Cr-decorated bcc Mo Σ3(110) twist GB, lowest-energy site, one solute atom per 0.84 nm² / DFT-r2SCAN / r_min(Cr–Mo) measured from the solute: 2.64 Å / Cr solute charge from Bader analysis: 0.26 e / μ_Hirshfeld(Cr solute): 1.18 μ_B / Voronoi volume V_V of solute Cr: 15.3 Å^3